DFT results

Within HSE06 hybrid DFT, a neutral missing nickel atom (14-fold site) in Au2Ni3Sn2 in No. 166 (28-atom supercell, elemental reference states) (remark: doubtful: it includes the strain energy of another functional's geometry) is found to have a formation enthalpy of 0.34 eV.
Within PET-OMat-S (machine-learned potential), Ta3NbAu8 in No. 71 is found to have a mean atomic volume of 17.5 A^3/atom.
The (0 1 0) facet of MnNi5 in No. 65 (15.7 Å slab) was studied in DFT-LDA, where its magnetization M equals 0.86 Bohr magnetons per atom.
The (100) surface of KLiZnTe2 in I-4m2 (13.0 Å film) was studied in r²SCAN+D3(BJ)-ATM, where its surface formation energy equals 0.50 J/m².
Within HSE06 hybrid DFT, the (0 1 0) facet of Ir5RhAl6 in No. 65 (19.0 Å slab) (remark: doubtful: it includes the strain energy of another functional's geometry) is found to have a surface formation energy of 2.02 J/m².
A 2D sheet of chromium sulfide chloride in No. 156 (3-layer stack) was studied in rVV10, where its largest local spin magnetic moment μ_spin equals 2.939 μB, its MAE (positive for easy axis) equals 0.020 meV atom⁻¹, its MAE per unit area of the film (positive for easy axis) equals 0.286 mJ/m² and its orbital magnetic moment μ_L of the most magnetic species equals -0.018 μB.
Within r²SCAN+SOC, a neutral xenon interstitial defect in NiAu2Sb6 in No. 162 (27-atom supercell, elemental reference states) (remark: doubtful: it includes the strain energy of another functional's geometry) is found to have a formation enthalpy of 3.72 eV.
Within r2SCAN meta-GGA, Ruddlesden-Popper barium orthostannate is found to have a calculated largest E_g near the Fermi energy of 3.449 eV and a calculated E_LUMO − E_HOMO of 3.449 eV.
Within r2SCAN meta-GGA, phosphorus-site arsenic in Zr5P2S4 in No. 166 (on 1 of 6 sublattice sites) is found to have a density of states N(E) averaged over approximately E_F ± 0.4 eV of 0.346 states/eV per atom.
Aluminum-site tin (site 3 of 4) in Ca3YAl8 in No. 156 (on 1 of 24 sublattice sites) was studied in HSE06 hybrid DFT, where its density of states N(E) averaged over approximately E_F ± 0.4 eV equals 0.440 states/eV per atom.
MgCd2Zn3Te6 in No. 6 was studied in DD-r²SCANH, where its calculated largest E_g near the Fermi energy equals 2.206 eV and its calculated E_LUMO − E_HOMO equals 2.206 eV.
A neutral missing silver atom in AgCuPS4 in No. 82 (35-atom supercell, elemental reference states) was studied in r²SCAN+D4 (remark: doubtful: it includes the strain energy of another functional's geometry), where its formation enthalpy equals 1.26 eV.